Computed values

formula & space group & theory & remark & computed energy band gap [eV] & experiment \\
\hline
IrSm3O7 & P2_12_12_1 & r2SCAN & 4f levels left out & 0.51 & - \\
GaGeSe & R-3m & HSE06 & - & 1.06 & - \\
Ag2CdGeTe4 & I-4m2 & HSE06 & - & 0.00 & - \\
Ru2TcRe3B9 & P3m1 & HSE06 & - & 0.00 & - \\
CdTlAsSe3 & Pmn2_1 & HSE06 & - & 1.85 & - \\
VCu2TlTe4 & Cc & HSE06 & - & 0.93 & - \\
Sb4Si3O12 & C2 & r2SCAN & - & 4.02 & - \\
Sr2ScSbO6 & P21/c & HSE06 & - & 5.70 & - \\
TiCdCu2Se4 & I-42m & HSE06 & - & 1.47 & - \\
BaAs & P-62m & HSE06 & - & 0.96 & - \\
Be2Ge3O8 & Pmn21 & r2SCAN & - & 2.77 & - \\
Ta2B2C & R-3m & r2SCAN & - & 0.00 & - \\
platinum(IV) selenide & R-3m & DD-r2SCANH with spin-orbit coupling & - & 1.22 & PtSe2 (1T, P-3m1): band gap = 0.62 eV (film, bilayer, scanning tunneling spectroscopy) \\
SnSi2N2 & Cmc2_1 & HSE06 & - & 2.00 & - \\
GaZnLiGeP2S2 & P2 & HSE06 & - & 2.11 & - \\
8H-carborundum & - & GW (G₀W₀@r2SCAN) & - & 3.51 & band gap = 2.86 eV (8H, indirect, exciton gap) \\
BiZnSrH & P3m1 & HSE06 & - & 1.07 & - \\
scheelite lithium yttrium fluoride & - & an optimally tuned hybrid with spin-orbit coupling & - & 13.44 & band gap = 10.48 eV \\
Re2W2C & P-3m1 & r2SCAN & - & 0.00 & - \\
MnAgF6 & P-1 & r2SCAN+U & - & 0.62 & - \\
SnAl6Ba2Te12 & C2 & HSE06 & - & 2.37 & - \\
LiSiS & P-3m1 & HSE06 & - & 1.53 & - \\
ordered In0.5Ga0.5Se & P-6m2 & HSE06 & - & 1.39 & - \\
ScTaO4 & P-421m & an optimally tuned hybrid with spin-orbit coupling & - & 5.33 & - \\